Calculated properties

hydroxylated m-ZrO2(001) slab with 7.5 bridge-bonded OH per nm² of surface, C atom (in C7H11HfN; bonded to 3 H and N; one of 2 alike) of the adsorbed product of the step O-H* + O-Hf(C5H5)(NMe2)2* → (O)2Hf(C5H5)(NMe2)* + HNMe2 (earlier: HfCp(NMe2)3 binds at O-H and loses NMe2 as HNMe2), coverage 0.93 per nm² by r²SCAN ΔSCF on r²SCAN+rVV10 geometries (remark: its lab check passed, but had no case like this; the product may have lower forms) → C 1s binding energy (referenced to the vacuum level of the adsorbate-free surface, calibrated to one measured line) 290.32 eV
α-Al2O3 (0001) (hydroxylated, bridging OH: 15.3 nm⁻²), C atom (in a molecule with no bond to the surface; bonded to 2 H, C and P) of intact adsorbed BuPO3H2, coverage 0.73 per nm² by PBEsol ΔSCF on r²SCAN+rVV10 geometries (remark: its lab check passed, but had no case like this) → C 1s binding energy (referenced to the vacuum level of the adsorbate-free surface, calibrated to one measured line) 289.59 eV
clean c-TaN(100) with a distorted structure, C atom (bonded to H, C and S, and to Ta of the surface; one of 2 alike) of intact adsorbed thiophene, coverage 0.65 per nm² by r²SCAN ΔSCF on r²SCAN+rVV10 geometries (remark: its lab check passed, but had no case like this; the thin slab distorts; the surface is metastable, as it has a lower form; the slab is probably too thin, so it may be 0.4 eV off) → EB(C 1s) (EF = 0, calibrated to one experimental line) 284.65 eV
Ge(100)-(2×1), with one OH and one H on each dimer, and every OH on the same side of the row, C atom (in C11H24HfN3; bonded to 3 H and N; one of 6 alike) of reacted HfCp(NMe2)3 (turned into C11H24HfN3 (with H from the slab, on O)), coverage 0.78 per nm² by r²SCAN ΔSCF on r²SCAN+rVV10 geometries (remark: its lab check passed, but had no case like this; other products may be lower) → C 1s binding energy (referenced to the vacuum level of the adsorbate-free surface, calibrated to one measured line) 290.07 eV
hydroxylated α-cristobalite SiO2(101) (single silanols, 4.9 OH/nm²), C atom (bonded to 3 H and C; one of 6 alike) of intact adsorbed Al(iPr)3, coverage 0.61 per nm² by r²SCAN ΔSCF on r²SCAN+rVV10 geometries (remark: its lab check passed, but had no case like this) → C 1s binding energy (referenced to the vacuum level of the adsorbate-free surface, calibrated to one measured line) 289.22 eV
clean (10-10) surface of wurtzite ZnO, C atom (in CH3Al; bonded to 3 H and Al) of the adsorbed product of the step AlMe2* → AlMe* + Me* (earlier: AlMe3 monomer dissociates at its bond to Me), coverage 0.75 per nm² by PBEsol ΔSCF on r²SCAN+rVV10 geometries (remark: its lab check passed, but had no case like this; the product may have lower forms) → C 1s binding energy (referenced to the vacuum level of the adsorbate-free surface, calibrated to one measured line) 288.93 eV
amorphous HfO2 surface with OH at an areal density of 6.7 nm⁻², C atom (in C6H17HfN2O; bonded to 3 H and C; one of 2 alike) of the adsorbed product of the step O-Hf(NEtMe)3* + H2O → O-Hf(NEtMe)2(OH)* + HNEtMe (earlier: Hf(NEtMe)4 binds at O-H and loses NEtMe as HNEtMe), coverage 0.84 per nm² by HSE06 ΔSCF on r²SCAN+rVV10 geometries (remark: its lab check passed, but had no case like this; one small patch, and a learned potential made the glass; the product may have lower forms) → C 1s binding energy (referenced to the vacuum level of the adsorbate-free surface, calibrated to one measured line) 289.15 eV
clean (111) surface of iridium, C atom (bonded to O and Co, and to Ir of the surface; one of 3 alike) of intact adsorbed Co(CO)3(NO), coverage 0.98 per nm² by RPBE ΔSCF on r²SCAN+rVV10 geometries (remark: its lab check passed, but had no case like this; at best metastable, as a reacted form is lower) → EB(C 1s) (EF = 0, calibrated to one experimental line) 285.82 eV